{"formula": "TiZr₃Ba₄O₁₂", "sg": "P4/mmm", "case": "electron carriers", "xc": "r²SCAN + spin-orbit coupling", "thermoelectric power at 600 K and a carrier density of 1e+18 cm⁻³ [uV/K]": -537, "thermoelectric power at 600 K and a carrier density of 1e+19 cm⁻³ [uV/K]": -339, "thermoelectric power at 600 K and a carrier density of 1e+20 cm⁻³ [uV/K]": -144}
{"formula": "Ir2GaAl", "sg": "P4/mmm", "xc": "PBEsol + spin-orbit coupling", "TCR at 300 K [% per K]": 0.35, "resistivity ρ at T = 77 K [uOhm cm]": 2.1, "300 K resistivity of a 8 nm line along the most conductive of the three axes [uOhm cm]": 42, "current-weighted electron mean free path at 300 K [nm]": 27, "Drude lifetime τD at T = 300 K [fs]": 24, "electronic thermal conductivity from the Wiedemann–Franz law at 300 K [W m⁻¹ K⁻¹]": 67}
{"formula": "TeSeO4", "sg": "Cc", "case": "electrons", "xc": "r²SCAN + spin-orbit coupling", "thermoelectric power at 600 K and a carrier density of 1e+18 cm⁻³ [uV/K]": -669, "thermoelectric power at 600 K and a carrier density of 1e+19 cm⁻³ [uV/K]": -470, "thermoelectric power at 600 K and a carrier density of 1e+20 cm⁻³ [uV/K]": -273, "thermoelectric power at 600 K and a carrier density of 1e+21 cm⁻³ [uV/K]": -93}
{"formula": "BaSbBr", "sg": "P2₁/m", "case": "at 300 kelvin", "xc": "r²SCAN+rVV10", "remark": "metallic, and in good metals electrons carry most of the heat; the lattice part leaves out scattering by electrons, so may be too high", "lattice thermal conductivity (kL) [W m⁻¹ K⁻¹]": 2.8, "κL (isotopically pure) [W m⁻¹ K⁻¹]": 2.8, "lattice thermal conductivity κL for 100 nm grains [W m⁻¹ K⁻¹]": 2.2, "lattice heat diffusivity [mm²/s]": 2.3, "volumetric heat capacity at constant volume [MJ/(m³ K)]": 1.20, "anharmonic phonon linewidth as a percentage of phonon frequency (weighted by heat capacity)": 1.2}